At the HSE06 level, C₆H₄LiNO₃ (space group C2/c) shows a computed bandgap energy of 3.86 eV. According to r²SCAN+rVV10, Tl₂NpBr₆ (space group P3̄1m) has a Tl 6s PDOS per atom integrated over occupied states of 2.0, a centroid of the occupied Tl 6s PDOS (E_VBM = 0) of -3.75 eV, a Tl 6p PDOS per atom integrated over occupied states of 0.8, a Np 6d PDOS per atom integrated over occupied states of 2.2, a Np 5f PDOS per atom integrated over occupied states of 3.9 and a centroid of the occupied Np 5f PDOS (E_VBM = 0) of -1.11 eV. At the r²SCAN+rVV10 level, PtTe₂ (space group R3̄m) shows a Re(ε) at 633 nm of 11 and an absorptive part ε2 of the complex permittivity for 633 nm light of 20. According to r2SCAN, Cs₂AgPu₃O₁₂ (space group R3̄m) has a volume of 18.1 Å3/atom. At the r2SCAN level, ThMn₄Al₈ (space group I4/mmm) shows a Mn quadrupolar coupling constant CQ (absolute value) of 22.9 MHz and a highest pure quadrupole resonance frequency of manganese of 6.44 MHz. At the r2SCAN level, Sc₁₂Ni₅Ga (space group Immm) shows a Fermi-level DOS projected onto Sc 3d orbitals (per eV per Sc atom) of 0.90, a Fermi-level DOS projected onto Ni 3d orbitals (per eV per Ni atom) of 0.40, a Fermi-level DOS projected onto Ga 4s orbitals (per eV per Ga atom) of 0.011 and a Fermi-level DOS projected onto Ga 4p orbitals (per eV per Ga atom) of 0.33. According to r2SCAN, Ba3PbRhO6 (space group R-3c) has a formation energy per atom of -2.14 eV/atom. At the r2SCAN level, Ca3Ge4 (space group P63/m) shows a formation energy relative to the convex hull of 13 meV/atom, an E_coh per atom of 3.77 eV/atom and a density ρ of 4.11 g/cc.